r2SCAN run on Sr2Cu(SeO3)3 in P-1 finished: mean Bader charge (Sr) = 1.70 e, mean Bader charge (Cu) = 1.24 e, mean Bader charge (Se) = 2.02 e, mean Bader charge (O) = -1.19 e
r2SCAN run on Sr2InGa in P4/mmm finished: nearest neighbours (Sr–Ga) = 3.45 Å, nearest neighbours (Sr–In) = 3.45 Å